Relaxed structures from a DFT study of Ga on Hf's site near the interface of amorphous HfO2 on amorphous In3GaZn2O8

They can include metastable forms and reference structures, such as a clean host or a free molecule. Learned potentials proposed many of the starting structures, and made any amorphous part.

A periodic cell (Ga11Hf39In30O160Zn20, net moment 1 μB), relaxed in HSE06:
260
Lattice="11 0 0 0 11 0 0 0 26.6804" pbc="T T T"
O 5.063 3.3 0.109
O 4.269 5.812 0.335
In 1.707 9.175 0.253
O 4.931 10.958 0.509
Ga 0.959 4.167 0.736
O 3.483 8.276 0.722
O 10.494 5.269 0.833
In 9.505 1.801 0.87
O 0.574 2.368 0.974
O 0.467 7.644 1.048
Zn 4.902 1.736 1.181
O 7.413 9.615 1.448
O 7.019 5.393 1.474
Zn 6.936 7.505 1.495
O 8.917 7.316 1.572
In 9.591 9.377 1.767
O 0.646 10.157 1.825
Zn 5.724 4.059 1.96
In 4.756 9.507 1.995
O 1.902 4.94 2.105
In 3.679 6.495 2.149
In 1.649 0.972 2.19
Zn 7.176 0.376 2.28
In 8.879 5.245 2.349
O 9.21 0.398 2.424
O 6.437 2.245 2.436
Ga 0.742 6.429 2.408
O 3.397 2.104 2.492
O 9.281 3.204 2.767
O 5.362 7.635 2.775
O 3.012 10.388 2.957
O 2.118 7.316 3.265
O 4.649 4.974 3.358
Zn 3.106 3.762 3.474
O 5.718 10.684 3.533
O 10.529 5.892 3.668
In 1.479 9.185 3.733
Zn 4.155 0.789 3.861
Zn 7.676 2.488 3.911
O 10.242 9.106 3.874
O 0.621 1.491 4.095
In 10.955 3.664 4.153
O 7.958 5.651 4.284
In 9.933 0.201 4.454
In 5.785 6.526 4.631
In 9.208 7.417 4.696
O 7.981 0.697 4.899
O 1.882 3.952 4.934
O 7.239 8.103 4.854
In 6.614 9.947 5.326
O 3.452 1.38 5.495
O 7.065 3.116 5.672
O 3.858 6.904 5.68
O 9.774 3.736 5.776
O 1.837 9.197 5.76
Ga 8.065 4.684 5.916
In 1.512 1.342 6.206
In 2.626 5.316 6.332
O 4.71 9.756 6.313
O 10.725 0.145 6.436
O 6.3 5.511 6.369
Ga 3.371 8.465 6.534
O 9.876 7.975 6.566
Ga 4.218 0.443 6.914
In 7.629 1.446 6.915
Zn 5.504 3.598 6.909
Zn 0.307 9.234 6.95
O 7.444 10.385 7.199
O 5.561 1.582 7.397
O 8.767 5.366 7.522
O 1.007 5.577 7.533
O 3.837 4.256 7.564
In 10.559 4.043 7.756
O 2.693 0.359 7.897
O 0.838 2.325 7.943
Ga 9.134 7.105 7.968
O 9.055 2.308 8.097
Zn 6.397 6.06 8.193
O 2.874 8.124 8.285
In 10.328 0.614 8.552
O 6.341 4.082 8.832
O 7.518 7.605 8.756
O 0.475 9.794 8.84
Zn 1.475 6.776 9.024
In 7.028 9.718 9.1
O 10.39 7.045 9.316
Zn 5.417 1.335 9.411
Zn 2.144 1.956 9.361
In 2.631 9.831 9.503
In 4.327 4.478 9.601
O 4.974 10.406 9.582
O 9.052 10.053 9.739
O 7.274 1.216 9.758
In 8.011 3.342 9.773
O 10.022 4.25 9.831
O 5.288 6.424 9.845
O 3.994 2.467 9.914
O 2.67 5.683 10.278
Ga 10.502 8.827 10.264
O 10.437 1.215 10.519
O 2.317 0.464 10.742
O 1.311 8.064 10.71
Ga 9.789 5.926 10.809
In 7.015 7.085 10.994
In 3.799 7.213 11.119
O 1.655 2.982 11.203
O 8.002 5.285 11.189
O 6.625 9.099 11.158
In 8.547 0.577 11.26
O 9.153 7.683 11.354
Ga 5.144 10.148 11.547
In 10.616 3.038 11.598
O 3.552 9.16 11.576
O 8.517 2.707 11.78
Zn 0.765 0.393 11.851
In 3.56 1.929 11.939
O 4.052 4.081 12.117
In 2.038 4.801 12.124
O 10.808 9.7 12.103
O 5.415 0.89 12.245
O 10.877 5.248 12.188
O 5.406 6.762 12.553
In 1.334 8.334 12.791
Zn 8.055 4.224 12.914
O 8.074 10.706 13.038
In 9.136 8.807 13.112
O 10.829 1.523 13.163
O 2.587 6.601 13.206
Ga 4.989 5.107 13.28
O 2.613 1.009 13.571
O 5.207 9.861 13.684
O 6.399 4.095 13.807
O 10.712 7.503 13.881
O 1.237 3.942 13.97
Zn 5.88 8.058 13.982
O 7.739 7.76 14.122
Hf 6.371 0.411 14.217
Zn 3.378 10.372 14.338
O 9.2 4.622 14.431
Hf 10.985 5.592 14.392
Zn 9.79 0.742 14.699
Hf 1.193 2.039 14.693
O 2.234 8.773 14.681
O 4.333 5.3 15.018
O 5.223 1.921 15.103
O 8.088 0.434 15.404
Hf 3.145 6.992 15.351
O 0.497 10.963 15.402
Zn 8.302 6.707 15.57
O 10.439 2.446 15.668
O 4.903 7.972 15.675
Hf 5.836 3.883 15.777
O 1.497 5.919 15.851
O 2.471 2.374 16.235
O 5.873 10.759 16.191
O 10.021 5.95 16.281
O 3.125 10.721 16.297
O 7.5 2.794 16.398
Hf 9.261 3.873 16.45
O 6.988 5.424 16.393
Hf 1.377 9.743 16.669
Hf 4.357 1.204 16.853
O 7.654 7.917 17.076
Hf 5.828 8.924 17.201
Hf 7.801 0.905 17.327
O 4.682 3.377 17.347
O 2.523 7.825 17.296
O 10.818 8.284 17.389
O 0.144 4.093 17.613
Hf 0.661 6.412 17.672
O 9.491 10.672 17.674
Hf 2.02 3.297 17.92
O 8.644 4.628 18.244
O 5.956 1.258 18.332
O 9.253 2.052 18.283
Hf 9.055 8.799 18.339
Hf 7.1 6.007 18.355
O 5.322 7.375 18.428
O 4.51 9.879 18.522
O 7.237 10.012 18.518
O 1.3 10.667 18.483
O 3.372 1.872 18.684
O 2.195 5.156 18.731
O 0.907 2.128 19.148
Hf 10.498 0.544 19.248
O 5.987 4.805 19.335
Hf 3.613 8.125 19.349
Hf 5.258 2.986 19.45
Hf 10.067 3.639 19.46
O 10.698 5.826 19.524
O 8.387 7.165 19.497
O 1.487 7.682 19.727
O 10.019 9.48 20.007
Hf 5.907 10.689 20.025
Hf 2.512 0.664 20.098
O 6.823 2.43 20.533
Hf 1.534 5.75 20.646
O 4.522 1.018 20.733
O 9.867 1.901 20.741
O 3.615 6.572 20.665
O 2.733 9.68 20.711
O 8.728 4.46 20.755
O 5.104 9.026 20.902
O 0.668 0.16 21.016
O 4.296 3.668 21.144
O 0.474 3.968 21.107
Hf 9.319 6.296 21.135
Hf 0.732 9.048 21.173
O 7.355 10.643 21.355
O 2.313 1.92 21.734
O 0.113 6.946 21.881
Hf 7.476 3.485 22.028
Hf 0.341 2.099 22.13
O 8.064 7.568 22.076
Hf 4.385 5.47 22.212
O 6.395 5.203 22.363
O 2.261 5.587 22.538
Hf 3.924 9.093 22.568
Hf 8.251 9.499 22.599
Hf 4.17 2.129 22.655
O 1.987 8.498 22.784
O 10.267 9.386 22.764
O 4.158 0.007 23.102
O 8.806 5.306 23.129
O 4.878 7.338 23.236
O 6.186 2.316 23.286
O 8.836 2.615 23.285
O 4.069 4.019 23.625
O 0.761 0.609 23.729
Hf 7.199 6.61 23.741
Hf 1.331 6.827 23.81
O 0.354 3.12 23.954
Ga 9.887 4.238 24.212
O 7.27 8.663 24.178
O 8.654 10.854 24.181
Hf 7.575 1.603 24.621
O 3.314 1.841 24.649
Hf 10.569 10.232 24.635
O 10.855 5.842 24.82
O 3.761 9.136 24.789
O 6.149 0.122 24.902
O 5.691 5.75 24.991
O 2.817 6.305 25.01
Hf 4.127 0.044 25.228
O 0.578 8.437 25.206
Hf 1.29 1.797 25.35
O 8.279 6.437 25.504
O 7.724 3.442 25.636
Hf 3.881 4.358 25.588
Hf 4.476 7.391 25.608
O 9.152 3.412 25.854
O 10.631 0.732 25.991
O 2.025 3.711 26.029
Hf 7.332 9.818 26.016
O 9.342 9.132 26.199
O 2.268 0.133 26.292
Zn 6.972 5.12 26.291
Hf 10.029 7.043 26.306
O 6.08 8.249 26.5
O 7.886 0.873 26.58

A periodic cell (Ga11Hf39In30O160Zn20, net moment 1 μB), relaxed in HSE06:
260
Lattice="11 0 0 0 11 0 0 0 26.6804" pbc="T T T"
In 1.696 9.242 0.281
O 4.31 5.784 0.368
O 5.071 0.019 0.515
Ga 0.849 4.092 0.75
O 3.462 8.293 0.728
O 10.518 5.426 0.93
In 9.659 1.842 0.956
Zn 5.123 1.871 1.086
O 0.352 7.836 1.137
O 7.07 5.287 1.36
Zn 6.893 7.364 1.363
O 7.421 9.725 1.458
O 8.831 7.368 1.581
In 9.605 9.41 1.79
In 1.933 0.954 1.903
O 0.626 2.598 1.92
O 0.705 10.249 1.91
O 1.929 5.086 1.979
In 4.88 9.523 1.958
In 3.64 6.542 2.144
Zn 5.919 4.144 2.343
Zn 7.233 0.424 2.369
O 3.592 2.16 2.413
In 8.898 5.282 2.364
Ga 0.705 6.481 2.391
O 9.245 0.429 2.481
O 6.461 2.297 2.512
O 5.39 7.622 2.742
O 9.189 3.225 2.777
O 3.127 10.415 2.91
Zn 3.033 3.819 3.259
O 2.087 7.387 3.26
O 4.622 5.033 3.419
O 5.762 10.707 3.567
O 10.481 6 3.666
In 1.521 9.286 3.692
Zn 4.203 0.853 3.846
O 10.237 9.119 3.886
Zn 7.768 2.479 3.973
In 0.012 3.354 4.006
O 7.88 5.631 4.24
O 0.645 1.293 4.335
In 9.925 0.133 4.527
O 1.86 3.998 4.748
In 5.765 6.571 4.65
In 9.217 7.409 4.667
O 7.988 0.689 4.934
O 7.258 8.1 4.88
In 6.609 9.936 5.338
O 3.448 1.303 5.509
O 9.797 3.685 5.64
O 7.061 3.104 5.691
O 3.809 6.904 5.656
O 1.823 9.307 5.742
Ga 8.084 4.664 5.857
In 2.587 5.259 6.22
In 1.506 1.098 6.267
O 4.718 9.699 6.336
O 6.305 5.519 6.353
O 10.619 0.01 6.539
Ga 3.325 8.462 6.507
O 9.881 7.906 6.556
Ga 4.237 0.398 6.918
In 7.607 1.428 6.945
Zn 5.498 3.597 6.876
Zn 0.293 9.154 6.979
O 7.423 10.365 7.21
O 5.548 1.569 7.399
O 3.823 4.26 7.494
O 8.798 5.293 7.463
O 1.005 5.489 7.486
In 10.556 3.952 7.668
O 2.717 0.272 7.921
O 0.827 2.228 7.928
Ga 9.131 7.027 7.943
O 9.058 2.295 8.074
Zn 6.346 6.046 8.173
O 2.788 8.094 8.237
In 10.275 0.557 8.574
O 7.519 7.542 8.74
O 6.318 4.074 8.813
O 0.455 9.745 8.871
Zn 1.453 6.701 8.978
In 7.015 9.647 9.089
O 10.387 6.998 9.294
Zn 5.409 1.315 9.414
Zn 2.112 1.911 9.363
In 4.287 4.452 9.541
In 2.595 9.766 9.526
O 5.008 10.383 9.574
O 7.274 1.246 9.741
O 9.015 10.023 9.743
In 8.001 3.342 9.755
O 10.014 4.214 9.795
O 5.247 6.406 9.83
O 3.967 2.442 9.89
O 2.64 5.634 10.249
Ga 10.479 8.778 10.261
O 10.401 1.175 10.527
O 2.295 0.426 10.746
O 1.298 8.008 10.714
Ga 9.775 5.88 10.782
In 6.981 7.033 10.985
In 3.753 7.159 11.137
O 1.627 2.942 11.186
O 7.984 5.246 11.172
O 6.629 9.052 11.16
In 8.5 0.562 11.262
O 9.138 7.637 11.331
O 3.554 9.128 11.517
Ga 5.145 10.109 11.535
In 10.59 3.005 11.582
Zn 0.733 0.355 11.848
O 8.497 2.688 11.78
In 3.541 1.9 11.923
O 4.021 4.046 12.118
In 2.009 4.762 12.105
O 10.772 9.661 12.091
O 5.403 0.865 12.229
O 10.846 5.206 12.174
O 5.386 6.732 12.548
In 1.282 8.286 12.784
Zn 8.027 4.191 12.917
O 8.04 10.68 13.041
In 9.092 8.77 13.087
O 10.809 1.492 13.162
O 2.581 6.574 13.161
Ga 4.95 5.082 13.276
O 2.608 0.995 13.571
O 5.18 9.834 13.658
O 6.373 4.095 13.817
O 1.214 3.912 13.944
O 10.668 7.455 13.868
Zn 5.846 8.031 13.989
O 7.707 7.738 14.126
Hf 6.338 0.398 14.207
Zn 3.353 10.344 14.321
O 9.156 4.587 14.445
Hf 10.938 5.542 14.379
O 2.206 8.758 14.633
Zn 9.77 0.739 14.711
Hf 1.174 2.017 14.682
O 4.301 5.296 15.014
O 5.204 1.925 15.107
Hf 3.1 6.988 15.337
O 8.051 0.484 15.398
O 0.47 10.955 15.41
Zn 8.276 6.711 15.593
O 10.435 2.469 15.662
O 4.863 7.962 15.684
Hf 5.802 3.902 15.783
O 1.464 5.876 15.813
O 2.453 2.364 16.227
O 5.832 10.735 16.159
O 9.988 5.938 16.277
O 3.104 10.694 16.286
O 7.457 2.825 16.424
O 6.945 5.44 16.424
Hf 9.239 3.86 16.486
Hf 1.354 9.729 16.686
Hf 4.307 1.202 16.825
O 7.622 7.938 17.082
O 2.421 7.814 17.22
Hf 5.791 8.93 17.202
Hf 7.768 0.936 17.322
O 4.623 3.418 17.352
O 10.771 8.292 17.389
O 0.133 4.131 17.625
Hf 0.647 6.425 17.633
O 9.45 10.697 17.678
Hf 2.018 3.328 17.9
O 9.259 2.111 18.201
O 5.891 1.26 18.276
O 8.626 4.666 18.3
Hf 7.051 6.025 18.379
O 5.302 7.377 18.449
Hf 9.025 8.822 18.353
O 4.493 9.882 18.54
O 7.204 10.044 18.52
O 1.281 10.676 18.481
O 3.343 1.894 18.682
O 2.191 5.19 18.718
O 0.893 2.146 19.107
Hf 10.489 0.585 19.208
Hf 5.207 2.97 19.419
O 6.011 4.766 19.381
Hf 10.069 3.703 19.459
O 10.7 5.917 19.517
O 8.321 7.205 19.515
Hf 3.663 8.161 19.471
O 1.563 7.74 19.789
O 10.029 9.459 20.005
Hf 5.89 10.732 20.027
Hf 2.467 0.707 20.117
O 6.822 2.292 20.403
O 9.815 1.968 20.645
Hf 1.563 5.791 20.647
O 4.483 1.047 20.727
O 3.677 6.541 20.691
O 2.712 9.756 20.794
O 8.775 4.528 20.91
O 5.063 9.037 20.917
O 0.6 0.208 21.003
O 0.506 3.997 21.026
Hf 9.337 6.399 21.111
O 4.362 3.67 21.177
Hf 0.722 9.093 21.219
O 7.317 10.617 21.371
O 2.26 1.946 21.745
Hf 7.44 3.327 21.914
O 0.132 6.994 21.886
Hf 0.235 2.16 22.102
O 8.093 7.607 22.153
Hf 4.454 5.463 22.259
O 6.505 5.168 22.444
O 2.287 5.634 22.544
Hf 3.918 9.125 22.638
Hf 4.12 2.139 22.668
Hf 8.221 9.547 22.673
O 1.989 8.52 22.846
O 10.248 9.412 22.812
O 4.202 0.029 23.123
O 8.829 2.411 23.064
O 6.164 2.348 23.235
O 9.04 5.418 23.212
O 4.896 7.353 23.272
O 0.606 0.684 23.728
O 4.037 4.045 23.655
O 0.356 3.246 23.828
Hf 7.167 6.671 23.824
Hf 1.319 6.824 23.832
O 7.189 8.739 24.221
O 8.632 10.901 24.267
Hf 7.604 1.748 24.616
O 3.221 1.823 24.579
Ga 9.912 4.167 24.657
Hf 10.524 10.249 24.705
O 3.78 9.195 24.843
O 6.152 0.268 24.941
O 10.833 5.869 24.901
O 5.715 5.785 25.041
O 2.799 6.321 25.048
O 0.571 8.471 25.245
Hf 4.151 0.12 25.264
Hf 1.177 1.915 25.26
O 8.199 3.615 25.269
O 8.284 6.516 25.492
Hf 3.912 4.34 25.634
Hf 4.467 7.396 25.65
Hf 7.295 9.959 26.071
O 10.878 0.588 26.199
O 10.635 3.153 26.225
Zn 6.923 4.693 26.21
O 9.302 9.196 26.227
O 2.203 3.518 26.29
O 5.358 3.216 26.416
Hf 9.984 7.119 26.361
O 2.398 0.273 26.501
O 7.994 1.048 26.582
O 6.039 8.338 26.55

A periodic cell (Ga10Hf40In30O160Zn20), relaxed in r2SCAN:
260
Lattice="11 0 0 0 11 0 0 0 26.6804" pbc="T T T"
O 4.31 5.631 0.304
In 1.748 9.15 0.281
O 4.992 10.951 0.474
O 3.514 8.17 0.699
Ga 1.018 4.1 0.813
O 10.598 5.261 0.839
In 9.501 1.694 0.929
O 0.599 2.302 0.944
Zn 5.077 1.816 1.098
O 0.456 7.645 1.077
O 6.983 5.233 1.506
O 8.895 7.231 1.484
Zn 6.934 7.36 1.462
O 7.408 9.563 1.464
In 9.629 9.298 1.795
O 0.675 10.143 1.826
In 4.831 9.446 1.953
In 3.726 6.377 2.124
In 1.735 0.938 2.17
O 1.947 4.868 2.195
In 8.923 5.178 2.275
Zn 7.221 0.272 2.418
O 3.511 2.112 2.407
Ga 0.783 6.409 2.425
O 9.217 0.311 2.465
O 6.499 2.191 2.478
Zn 5.994 4.026 2.641
O 9.321 3.136 2.759
O 5.4 7.546 2.752
O 3.09 10.346 2.923
O 2.186 7.273 3.262
Zn 3.119 3.639 3.563
O 4.611 4.947 3.553
O 5.766 10.598 3.568
O 10.549 5.846 3.663
Zn 4.25 0.777 3.784
In 1.571 9.155 3.798
Zn 7.864 2.396 3.95
O 10.306 9.02 3.869
O 0.679 1.479 4.051
In 10.984 3.638 4.14
O 7.931 5.593 4.208
In 10.04 0.123 4.492
In 5.778 6.568 4.694
In 9.251 7.352 4.723
O 8.066 0.648 4.921
O 7.281 8.061 4.917
O 1.903 3.792 5.064
O 3.551 1.413 5.404
In 6.676 9.919 5.392
O 7.066 3.081 5.617
O 9.765 3.711 5.758
O 3.905 6.905 5.786
Ga 8.061 4.665 5.87
O 1.903 9.103 5.853
In 1.588 1.557 6.163
In 2.658 5.296 6.358
O 6.306 5.454 6.371
O 4.76 9.752 6.386
O 10.839 0.206 6.462
O 9.887 8.073 6.567
Ga 3.444 8.452 6.66
Ga 4.255 0.481 6.851
In 7.667 1.458 6.927
Zn 5.506 3.58 6.892
Zn 0.346 9.284 6.972
O 7.522 10.393 7.238
O 5.596 1.588 7.413
O 8.776 5.445 7.447
O 0.99 5.648 7.486
O 3.827 4.178 7.586
O 2.719 0.477 7.826
In 10.535 4.1 7.751
Ga 9.116 7.193 7.945
O 0.855 2.421 7.963
O 9.069 2.355 8.12
Zn 6.497 6.042 8.175
O 3.014 8.14 8.478
In 10.391 0.664 8.552
O 6.375 4.063 8.811
O 7.513 7.652 8.761
O 0.551 9.812 8.873
Zn 1.378 6.754 9.035
In 7.054 9.775 9.144
O 10.361 7.081 9.298
Zn 5.424 1.349 9.42
Zn 2.131 2.123 9.393
In 2.664 10.039 9.434
In 4.382 4.475 9.621
O 4.912 10.432 9.614
O 7.279 1.154 9.762
In 8.022 3.344 9.801
O 10.02 4.304 9.838
O 5.352 6.416 9.768
O 9.11 10.074 9.751
O 4.015 2.474 9.936
O 2.688 5.69 10.202
Ga 10.528 8.84 10.285
O 10.463 1.283 10.52
In 3.759 7.434 10.608
O 2.301 0.577 10.747
Ga 9.77 5.973 10.814
O 1.262 7.931 10.754
In 6.987 7.121 11.054
O 1.658 3.066 11.201
O 7.979 5.309 11.194
O 6.583 9.144 11.165
In 8.599 0.591 11.281
O 9.137 7.719 11.361
In 10.621 3.103 11.644
O 3.461 9.194 11.599
Ga 5.088 10.172 11.59
O 8.505 2.725 11.805
Zn 0.769 0.422 11.861
In 3.555 1.986 11.976
O 4.05 4.128 12.099
In 2.048 4.907 12.083
O 10.833 9.728 12.091
O 10.866 5.305 12.192
O 5.41 0.929 12.261
O 5.25 6.856 12.47
In 1.377 8.373 12.799
Zn 8.087 4.282 12.921
In 9.136 8.827 13.139
O 8.071 10.717 13.055
O 10.785 1.526 13.161
Ga 4.991 5.196 13.223
O 2.247 6.511 13.466
O 2.58 1.015 13.58
O 5.168 9.878 13.664
O 6.405 4.183 13.768
O 1.198 3.926 13.945
O 10.688 7.599 13.95
Zn 5.808 8.058 13.949
O 7.668 7.696 14.016
Hf 6.348 0.431 14.204
O 9.252 4.682 14.41
Hf 0.075 5.68 14.393
Zn 3.359 10.392 14.358
Zn 9.748 0.736 14.683
Hf 1.149 2.066 14.685
O 2.237 8.796 14.73
O 4.33 5.336 14.981
O 5.207 1.968 15.063
O 8.056 0.434 15.414
Hf 3.112 6.977 15.389
O 0.448 10.958 15.381
Zn 8.306 6.734 15.509
O 10.393 2.433 15.689
Hf 5.826 3.924 15.725
O 4.876 7.994 15.665
O 1.523 5.847 15.97
O 2.45 2.414 16.213
O 5.806 10.775 16.15
O 10.025 6.009 16.279
O 3.08 10.765 16.312
O 7.495 2.831 16.363
Hf 9.257 3.928 16.401
O 6.983 5.462 16.356
Hf 1.333 9.768 16.651
Hf 4.321 1.25 16.809
O 7.639 7.969 17.011
Hf 5.806 8.953 17.175
Hf 7.782 0.95 17.322
O 4.67 3.437 17.317
O 2.515 7.843 17.336
O 10.806 8.319 17.38
O 0.093 4.101 17.612
Hf 0.624 6.446 17.702
O 9.489 10.706 17.653
Hf 1.968 3.324 17.901
O 8.614 4.642 18.215
O 5.907 1.288 18.275
O 9.189 2.056 18.343
Hf 7.072 6.024 18.318
Hf 9.026 8.833 18.296
O 5.304 7.386 18.403
O 4.497 9.894 18.523
O 7.222 10.058 18.503
O 1.264 10.689 18.486
O 3.331 1.906 18.66
O 2.17 5.147 18.768
O 0.853 2.153 19.149
Hf 10.454 0.556 19.264
Hf 3.569 8.148 19.289
Hf 5.209 3.012 19.383
O 5.991 4.819 19.359
O 8.362 7.187 19.437
Hf 10.029 3.652 19.452
O 10.663 5.821 19.522
O 1.432 7.682 19.712
O 9.979 9.485 20
Hf 5.908 10.74 20.021
Hf 2.472 0.673 20.072
O 6.776 2.351 20.457
O 3.602 6.622 20.644
O 4.471 1.028 20.714
O 8.67 4.479 20.722
Hf 1.502 5.755 20.652
O 2.716 9.683 20.679
O 9.815 1.92 20.788
O 5.131 9.082 20.921
O 0.634 0.172 21.026
O 4.263 3.672 21.085
Hf 9.279 6.332 21.094
O 0.424 3.987 21.151
Hf 0.705 9.056 21.155
O 7.352 10.685 21.371
O 2.26 1.944 21.72
Hf 7.434 3.416 21.928
O 0.086 6.962 21.877
O 7.968 7.579 22.015
Hf 4.402 5.479 22.131
Hf 0.296 2.122 22.16
O 6.399 5.137 22.363
O 2.276 5.612 22.52
Hf 3.934 9.095 22.546
Hf 4.117 2.122 22.61
Hf 8.222 9.479 22.582
O 1.98 8.536 22.774
O 10.236 9.368 22.753
O 8.832 5.404 23.017
O 4.104 0.013 23.09
O 6.149 2.283 23.231
O 4.889 7.313 23.231
O 8.79 2.655 23.297
O 4.037 4.029 23.539
O 0.726 0.611 23.738
Hf 7.203 6.572 23.757
Hf 1.371 6.864 23.793
O 0.255 3.123 24.048
O 8.637 10.871 24.145
O 7.338 8.596 24.225
Hf 9.641 4.32 24.453
Hf 7.493 1.525 24.594
O 3.264 1.864 24.615
Hf 10.547 10.214 24.622
O 6.129 0.025 24.824
O 10.95 5.871 24.837
O 3.803 9.117 24.799
O 5.745 5.713 24.984
O 2.822 6.28 25.004
Hf 4.112 0.049 25.219
O 0.589 8.454 25.215
Hf 1.257 1.771 25.389
O 8.44 6.144 25.417
O 7.873 3.464 25.548
Hf 3.841 4.239 25.489
Hf 4.489 7.322 25.582
O 10.589 0.687 26.002
O 2.02 3.676 26.046
Hf 7.294 9.788 26.055
O 9.305 9.09 26.181
O 2.283 0.128 26.3
O 5.235 3.078 26.337
O 9.13 3.465 26.334
Hf 10.047 7.066 26.304
Zn 6.53 4.684 26.442
O 7.829 0.863 26.544
O 6.098 8.165 26.51
